Computed values

Lu2BiAsO8 (No. 5), +2.4% equibiaxial strain in (001), other strain components zero / DFT-PBEsol / strain energy: 13.55 meV per atom / average in-plane stress (tensile positive): 7.056 GPa
MgZnSSe (No. 115), +3% biaxial strain parallel to (001) / DFT-r2SCAN / strain energy: 8.036 meV per atom / average in-plane stress (tensile positive): 1.826 GPa
Sc2GaAlN4 (No. 82) / DFT-r2SCAN / enthalpy of formation: -1.4 eV atom⁻¹
Cs4Zn2SnSi (No. 38) / DFT-PBEsol / reciprocal of the direction-averaged inverse hole effective mass: 0.548 m_e / isotropic shear modulus μ (Hill approximation): 4.89 GPa / Young's modulus (Voigt–Reuss–Hill average): 13.10 GPa / highest phonon frequency at q = 0 for the cell used in the calculation: 333.4 cm-1 / alloy formation enthalpy from the Cmcm parent compounds Cs2ZnSi and Cs2ZnSn: -2.349 meV per atom / Voigt-Reuss-Hill Poisson ratio ν_VRH: 0.339
La3Al4Ge2 (P-62m) / SCAN+rVV10 / density of states within about 0.2 eV of the Fermi energy: 0.329 states/eV per atom
Sc4AlN5 (No. 71) / DFT-PBEsol / enthalpy of formation: -1.9 eV atom⁻¹
L12 ZrRh3 (No. 221), +1.2% biaxial strain parallel to (111) / HSE03 (remark: without LO-TO splitting) / highest phonon wavenumber at q = 0 (without LO–TO splitting): 214 cm-1
V3Ru (No. 71) / DFT (LDA) / atomic volume: 13 Å3/atom
Ba2CuAl2 (No. 166) / OFR2 / enthalpy of formation: -0.2 eV atom⁻¹
CaZn4SeTe4 (Imm2) / DD-RSH-CAM / calculated E_gap: 2.4 eV
Ti3Mg2 (No. 166), -2.4% equibiaxial strain in (0001), other strain components zero / MACE-MPA-0 (machine-learned potential) (remark: without LO-TO splitting) / highest phonon wavenumber at q = 0 (without LO–TO splitting): 294 cm-1
BaSrMo2O8 (Pm) / DFT (LDA) (remark: doubtful: it includes the strain energy of another functional's geometry) / alloy formation enthalpy from the P21/m parent compounds BaMoO4 and SrMoO4: 13.40 meV per atom